According to rev-vdW-DF2, SiH₃CH₃ on nickel-terminated δ-Ni₂Si(100) (axes b < a < c) with a pre-existing chlorine coverage of 5.7 atoms per nm² (1.05 nm² cell) has a closest Si(ads)–Ni(surf) contact of 2.29 Å, a closest H(ads)–Ni(surf) contact of 1.55 Å, a C–H bond distance in the adsorbate of 1.10 Å, a C–Si bond distance in the adsorbate of 1.87 Å and a longest Si-H bond length in the adsorbate of 1.74 Å.